Simulation summary

According to r2SCAN, KLaSn2O6 (P4/mmm) has a cell volume per atom of 13 A^3/atom.
At the PBE level, tetragonal In3PSb2 (I-4m2) (+0.5% biaxial strain parallel to (001)) shows a lattice constant a of 4.558 angstrom, a c lattice constant of 19.11 angstrom, a mass density of 5.178 g cm⁻³, a ⟨dNN⟩ of 2.753 angstrom, a minimum distance from In to its nearest neighbors of 2.665 angstrom and a largest In–ligand distance in the first coordination shell of 2.842 angstrom.
According to B3LYP, cubic ZnSe has a calculated Eg of 2.4 eV. In experiments on it, the band gap is 2.7 eV (bulk).
At the PBE level, Sn2GeSi (Cm) (-0.8% uniaxial strain along [100]) shows a cell volume per atom of 29 A^3/atom.